First-principles data

formula; space group; theory; atomic volume [A^3/atom]
Li₂ZrN₂; P3̄m1, #164; r²SCAN; 10.1